First-principles data

HSE06 gives Si on C's site near the interface of nitrided SiO2 on the polar faces of 4H-SiC (0.7 Å into the 4H-SiC from interface 1, the Si face, (0001), of 4H-SiC against nitrided SiO2, at a site bonded to 4 Si) (remark: one site in one model; includes a wider rearrangement of the stack; this method missed its lab check) an ε(+1/0) − E_VBM, a-SiO2 of 3.90 eV and a trap depth below the conduction band of amorphous SiO2, +1/0 transition of 3.57 eV.